Calculated properties

- amorphous InGaZnO4 generated with a cooling rate of 270 K/ps, O atom (bonded to 2 In and 1 Zn at 1.92 to 2.20 Å), pristine structure from quench run 1: r²SCAN with semicore states (remark: such values missed their lab check; a learned potential made the glass) ¹⁷O NMR quadrupolar coupling parameter C_Q 3.86 MHz